Calculated properties

r²SCAN+SOC predicts that the (1 0 0) surface plane of HfPd2Au6 (space group C2/m) (11.7 Å slab) has a DOS within ~0.2 eV of EF of 0.432 states/eV per atom.

GGA-PBEsol gives MoNi2 (space group Cmcm) a DOS within ~0.2 eV of EF of 0.563 states/eV per atom, a G_Hill of 95.93 GPa, an E_VRH of 256.4 GPa, a polycrystalline Poisson's ratio ν (Hill average) of 0.337, a longitudinal sound velocity vl (polycrystalline) of 6.258 km s⁻¹ and a transverse acoustic velocity vT in polycrystalline form of 3.106 km s⁻¹.

GGA-PBEsol gives the (11-20) surface plane of MgScPd4Sn2 (space group R-3m) (6.8 Å slab) (remark: doubtful) a DOS within ~0.2 eV of EF of 0.507 states/eV per atom.

DFT-LDA gives the (1 1 0) surface plane of In2Sn (space group C2/m) (8.4 Å slab) a DOS within ~0.2 eV of EF of 0.432 states/eV per atom.

DFT-LDA gives YAuIn (space group P-62m) (remark: doubtful) a DOS within ~0.2 eV of EF of 0.373 states/eV per atom.

DFT-LDA gives ScZnIn2 (space group Cmcm) a DOS within ~0.2 eV of EF of 0.387 states/eV per atom.

BEEF-vdW predicts that FeCo2Ni (space group R3m) has a DOS within ~0.2 eV of EF of 0.936 states/eV per atom, a mean Fermi velocity ⟨vF⟩ of 2.991 10⁵ m/s, a DOS spin polarization near EF of -66.20 % and a maximum local spin moment of 2.477 μB.

DFT-LDA predicts that Cu8In (space group I4/mmm) has a DOS within ~0.2 eV of EF of 0.307 states/eV per atom.

r²SCAN gives the (1 0 0) surface plane of Ti5AlSn2 (space group I4/mcm) (10.5 Å slab) a DOS within ~0.2 eV of EF of 1.304 states/eV per atom.

HISS predicts that the (11-20) surface plane of Ti4AlGeN2 (space group P-6m2) (7.4 Å slab) has a DOS within ~0.2 eV of EF of 0.349 states/eV per atom.

GGA-PBEsol predicts that Au3Sb2 (space group Ibam) has a DOS within ~0.2 eV of EF of 0.409 states/eV per atom.

DFT-LDA predicts that Hf2TaS3Te3 (space group Cm) has a DOS within ~0.2 eV of EF of 0.421 states/eV per atom.